{"formula": "GaAs", "case": "antisite gallium on the arsenic sublattice, charge +1, spin 3/2, about Td symmetry, nucleus: As with 4 Ga at 2.45 Å, 6.95 Å from the atom with the most spin, mean of 12 alike", "xc": "DFT-HSE06", "remark": "the ground state is unsure; the isotropic part lacks core polarization; in a test radical the isotropic part was over 25% off the all-electron value", "isotropic ⁷⁵As hyperfine coupling a [MHz]": 0.33, "axial ⁷⁵As hyperfine coupling b (A∥ = a + 2b) [MHz]": 0.42}